PBEsol ΔSCF on r²SCAN geometries gives a Cl-on-O substitution paired with a Si-on-Zr substitution in monoclinic zirconium dioxide (P2_1/c, no. 14) (charge +1, on the O site with 3 Zr at 2.05 to 2.16 Å, atom: Cl with 1 Si at 2.32 Å, 2 Zr at 2.52 to 2.54 Å and 7 O at 2.71 to 2.96 Å, part of the defect) (remark: such values missed their lab check, which had only other elements) a core-level Cl 2p binding-energy shift (relative to Cl on O's site at charge +1) of -0.26 eV.